Computed values

We ran DFT-PBEsol on Pb₆SbSnS₈ (P1, triclinic) (far pair) and found that its a-axis lattice constant is 8.261 Å, its lattice parameter b is 8.308 Å, its cell length c is 11.79 Å and its shortest Sb–Sb distance is 7.050 Å.
When TlGe₃SbTe₅ (Cm, monoclinic) is calculated with DFT-r2SCAN, the a-axis lattice constant is 7.416 Å, the lattice parameter b is 4.281 Å and the cell length c is 19.19 Å.
When a Sc_V center in Li₃VOF₅ (P1, triclinic) (1 in 4) is calculated with DFT-r2SCAN, the a-axis lattice constant is 4.961 Å, the lattice parameter b is 5.009 Å, the cell length c is 5.230 Å, the mean separation between the doped site and its nearest neighbour (NN) is 1.853 Å and the per-atom volume change ΔV/V0 is 3.172 %.
We ran DFT-r2SCAN on Cs₂SCl₄Br₂ (I4/mmm, tetragonal) and found that its a-axis lattice constant is 7.525 Å and its cell length c is 10.14 Å.